First-principles data

Crystal	Space group	Theory	E_f [eV/atom]
trigonal Ti2SSe3	P3m1	optB88-vdW	-1.15